Compound & Space group & Case & Functional & Remark & Result \\
\hline
baddeleyite-type hafnium dioxide & - & rhenium substitutional on hafnium, net spin 1 μB at charge -2 and 0 μB at charge -3, in a metastable form at charge -2 & HISS & one charge is never the lowest (negative U); such values missed their lab check & E_opt (vertical), electron photoionization to the conduction band from charge -3 1.89 eV \\
diamond cubic Si & Fd-3m & S on Si's site next to interstitial Cl, net spin 0 μB at charge +1 and 1 μB at charge 0 & HISS & it has rearranged away from the named sites; such values missed their lab check & E_opt (vertical), electron photoionization to the conduction band from charge 0 0.73 eV; vertical emission energy for radiative hole capture at charge state 0 0.69 eV \\
alpha-Al2O3 & R-3c & P on Al's site, net spin 1 μB at charge -3 and 0 μB at charge -4 & HSE06 & one charge is never the lowest (negative U); an unsure charge correction; such energies were too low in their lab check & E_opt (vertical), electron photoionization to the conduction band from charge -4 2.80 eV; vertical emission energy for radiative hole capture at charge state -4 5.32 eV \\
indium gallium zinc oxide & P2/m & oxygen monovacancy paired with an aluminum substitutional on gallium, with its cations ordered, on the O site with 1 Ga + 3 In neighbours at a mean 2.15 Å, net spin 1 μB at charge +1 and 0 μB at charge 0, in a metastable form at charge 0 & r²SCAN & one charge is never the lowest (negative U); the pair isn't bound at some charges; one charge would lose its carrier to a band; such energies were too low in their lab check & E_opt (vertical), electron photoionization to the conduction band from charge 0 0.72 eV; vertical emission energy for radiative hole capture at charge state 0 1.07 eV \\